DFT results

- Fr4Sr3CaBi4(108) surface (space group P4/nmm, No. 129): r2SCAN+rVV10 surface energy 0.38 J/m2
- NiTiTe4 (space group P-3m1, No. 164): r2SCAN+rVV10 volume 25.2 Å³/atom
- Ti4In3B2 (space group Pm, No. 6): r²SCAN density 6.48 g/cm³, energy above competing phases 59 meV/atom, cohesive energy 4.76 eV/atom, states at Fermi level 0.39 per eV per atom
- MgHg7Te8 (space group P-4m2, No. 115): r2SCAN+rVV10 density 7.35 g/cm³, energy above competing phases 4 meV/atom, cohesive energy 1.96 eV/atom, states at Fermi level 0.00 per eV per atom
- SnSi5 (space group Imm2, No. 44): r²SCAN calculated least direct gap 0.78 eV
- Cu2Ge3O8(31-1) surface (space group C2/m, No. 12): r²SCAN surface energy 0.79 J/m2
- AgZn5C3 (space group P1, No. 1): r²SCAN volume 13.4 Å³/atom
- SrO2 (space group P1): r2SCANh calculated band gap 4.64 eV
- W3MnCo4B4(001) surface (space group Pm, No. 6): r²SCAN surface energy 3.08 J/m2
- MnAl2Sn (space group P1): r²SCAN volume 19.7 Å³/atom
- Co3Ni4Pt(113) surface (space group P4/mmm, No. 123): r²SCAN surface energy 2.22 J/m2
- WCu3 (space group P-1, No. 2): r²SCAN density 12.31 g/cm³, energy above competing phases 75 meV/atom, cohesive energy 4.84 eV/atom, states at Fermi level 0.35 per eV per atom